Simulation summary

β-Si3N4 (0001) facet functionalized with NH2 at 6.0/nm² and NH at 6.0/nm², N atom (in C6H19HfN4; bonded to 2 C and Hf; one of 2 alike) of the adsorbed product of the step N-Hf(NEtMe)3* + N2H4 → N-Hf(NEtMe)2(NHNH2)* + HNEtMe (earlier: Hf(NEtMe)4 binds at N-H and loses NEtMe as HNEtMe), surface coverage 0.67 nm⁻² by r²SCAN+rVV10 (remark: the product may have lower forms) → shortest N-C bond distance 1.44 Å, longest N-C bond distance 1.45 Å, d_N-Hf 2.05 Å, height relative to the topmost heavy atom of the surface before adsorption 3.0 Å
α-cristobalite SiO2(101) slab with single (Q3) silanols at a coverage of 4.9 nm⁻², N atom (in C10H24N3W; bonded to 2 C and W) of the adsorbed product of the step O-H* + W(NtBu)2(NMe2)2 → O-W(NtBu)2(NMe2)* + HNMe2, surface coverage 0.61 nm⁻² by r²SCAN+rVV10 (remark: the product may have lower forms) → shortest N-C bond distance 1.45 Å, longest N-C bond distance 1.46 Å, d_N-W 1.94 Å, height relative to the topmost heavy atom of the surface before adsorption 2.1 Å
amorphous InGaZnO4 with 6.9 OH per nm², N atom (in C10H31N5Ta; bonded to 2 C and Ta, and to Ga of the surface) of reacted Ta(NMe2)5 (turned into C10H31N5Ta (with H from the slab, on Ga and O)), coverage 0.86 per nm² by r²SCAN+rVV10 (remark: one small patch, and a learned potential made the glass; the surface is metastable, as it has a lower form; other products may be lower) → shortest N-C bond distance 1.48 Å, longest N-C bond distance 1.49 Å, d_N-Ta 2.42 Å, N(adsorbate)-Ga(surface) bond distance 1.98 Å, height relative to the topmost heavy atom of the surface before adsorption 1.0 Å
amorphous HfO2 bearing 6.7 OH groups per square nanometer, N atom (bonded to 2 C and Hf, and to Hf of the surface) of intact adsorbed Hf(NMe2)4, surface coverage 0.84 nm⁻² by r²SCAN+rVV10 (remark: one small patch, and a learned potential made the glass; at best metastable, as a reacted form is lower; a bond of the surface opens) → shortest N-C bond distance 1.46 Å, longest N-C bond distance 1.47 Å, d_N-Hf 2.26 Å, N(adsorbate)-Hf(surface) bond distance 2.33 Å, height relative to the topmost heavy atom of the surface before adsorption 0.8 Å
adsorbate-free Ru(0001), N atom (bonded to 2 C and Si) of intact adsorbed SiH3(NiPr2), surface coverage 0.99 nm⁻² by r²SCAN+rVV10 (remark: at best metastable, as a reacted form is lower) → shortest N-C bond distance 1.44 Å, longest N-C bond distance 1.48 Å, d_N-Si 1.74 Å, height relative to the topmost heavy atom of the surface before adsorption 3.8 Å
Mo(110), with half a layer of O in threefold hollows (2×1), N atom (bonded to 3 C; one of 2 alike) of intact adsorbed 1,3-dimethylimidazol-2-ylidene, coverage 0.89 per nm² by r²SCAN+rVV10 → shortest N-C bond distance 1.37 Å, longest N-C bond distance 1.45 Å, height relative to the topmost heavy atom of the surface before adsorption 2.1 Å
hydroxylated monoclinic ZrO2(-111), with 4.5 bridging OH per nm², N atom (in C7H11HfN; bonded to 2 C and Hf, and to Zr of the surface) of the adsorbed product of the step O-H* + O-Hf(C5H5)(NMe2)2* → (O)2Hf(C5H5)(NMe2)* + HNMe2 (earlier: HfCp(NMe2)3 binds at O-H and loses NMe2 as HNMe2), coverage 0.75 per nm² by r²SCAN+rVV10 (remark: the product may have lower forms) → shortest N-C bond distance 1.46 Å, longest N-C bond distance 1.47 Å, d_N-Hf 2.12 Å, N(adsorbate)-Zr(surface) bond distance 2.65 Å, height relative to the topmost heavy atom of the surface before adsorption 1.4 Å
clean RuAl(110), N atom (bonded to 2 C and Hf, and to Ru of the surface; one of 2 alike) of intact adsorbed HfCp(NMe2)3, surface coverage 1.00 nm⁻² by r²SCAN+rVV10 (remark: partly dissociated, with a bond stretched by over 18%; at best metastable, as a reacted form is lower) → shortest N-C bond distance 1.46 Å, longest N-C bond distance 1.47 Å, d_N-Hf 2.13 Å, N(adsorbate)-Ru(surface) bond distance 2.25 Å, height relative to the topmost heavy atom of the surface before adsorption 2.4 Å